(110)-oriented Ta5Ru surface in P4/mmm, tetragonal, 4.5 Å thick film | PBEsol+DMFT | largest lasting moment of a d shell in the paramagnet 0.070 μB | largest instantaneous moment of a d shell 1.529 μB | mass enhancement of the quasiparticles 1.016
Ru2NiCuAl2 in P4mm, tetragonal, neutral Ni_Al defect (8-fold site), 24-atom supercell | rVV10 | density of states within about 0.4 eV of the Fermi level 0.899 states/eV per atom
(110)-oriented VMnCoSi surface in F-43m, cubic, 4.0 Å thick film | vdW-DF (remark: doubtful) | work function 4.38 eV
quadruple perovskite YMn3Al4O12, Pb_Mn defect, on 1 of 6 sublattice sites | HSE06 (remark: not the ground state) | largest spin moment on one atom 3.849 μB
Ca2Al2O5 in Ima2, Ge substituting for Al (4-fold site), 1 in 8 | r2SCAN0 | computed gap between filled and empty levels 2.936 eV | net spin moment of the cell 1 μB | largest spin moment on one atom 0.173 μB
(101)-oriented Nb5AlSn2 surface in I4/mcm, tetragonal, 4.6 Å thick film | HSE06 | density of states within about 0.2 eV of the Fermi level 0.579 states/eV per atom
Na3AuCo4O8 in Imm2, orthorhombic | PBEsol | formation energy -1.16 eV per atom
Co5NiAl6 in Immm | PBEsol (remark: doubtful: the average over energy may be far from the value at the Fermi level itself, and can even change the other way) | density of states within about 0.4 eV of the Fermi level 0.538 states/eV per atom
(11-20)-oriented RbLiTeCl6 surface in P312, trigonal, 6.6 Å thick film | HSE06 | mean distance to the nearest neighbour 2.435 Å | distance between the film's outermost nuclei 5.399 Å | shortest distance between two atoms 2.164 Å
Ni4AuIn in F-43m, cubic, Zn_Au defect, on 1 of 4 sublattice sites | HSE06 (remark: not the ground state; doubtful) | density of states within about 0.4 eV of the Fermi level 0.634 states/eV per atom
SnSi2 in P2/m, neutral Si-on-Sn antisite (next to 2 Si and 2 Sn), 24-atom cell, Sn-rich | SevenNet-0 (machine-learned potential) | formation energy -0.41 eV
CoCl3, neutral Cl vacancy in a sheet, 32-atom cell | N12-SX (remark: doubtful: the run may have ended in a false, metastable or unconverged electronic or spin state) | ionization potential 7.55 eV
Mg3VRh4 in P4/mmm, tetragonal | r2SCAN | net magnetic moment 0.06 μB per atom
Sn4SSe7, Bi_Se defect (site 7 of 7) in a sheet, on 1 of 21 sublattice sites | MACE-MPA-0 (machine-learned potential) | substitution energy 1.32 eV
hexagonal La2O3 | LDA (remark: doubtful: it includes the strain energy of another functional's geometry) | formation energy -3.74 eV per atom [experiment: formation enthalpy -1794.1 kJ/mol (298 K)]
AlB2-type ScB2, Sb_Sc defect, on 1 of 8 sublattice sites | PBEsol | substitution energy 5.12 eV
Ti2Zr2MoC5 in R3m, rhombohedral, neutral V_C defect (site 5 of 5), vs. pure elements, 40 atoms/cell | r2SCAN+D3(BJ) | formation energy 0.24 eV
CdCl2-type NiO2, atomically thin sheet, number of layers: 3 | LDA | cleavage energy 0.28 J/m²
Cd2Hg3Zn2Te7 in Cm | HISS (remark: doubtful) | computed widest gap near the Fermi level 0.856 eV
TiSn3S5Se3 in Pm | HSE06+D3(BJ) | formation energy -0.74 eV per atom
HfCu2Ni in Pmn21 | PBEsol | computed band gap 0.00 eV
NbPtCuNi3 in R3m | MVS (remark: doubtful: the average over energy may be far from the value at the Fermi level itself, and can even change the other way) | density of states within about 0.4 eV of the Fermi level 0.644 states/eV per atom
Er in P63/mmc, hexagonal | PBEsol+SOC | density of states within about 0.2 eV of the Fermi level 7.417 states/eV per atom | largest spin moment on one atom 2.249 μB | largest orbital moment on one atom, in size 3.224 μB [experiment: ordered moment 9 μB (hcp, for Er, neutron diffraction)]
(100)-oriented Ag2GeSTe2 surface in Cmc21, orthorhombic, 19.5 Å thick film | HSE06 | mean distance to the nearest neighbour 2.478 Å | distance between the film's outermost nuclei 17.70 Å | shortest distance between two atoms 2.311 Å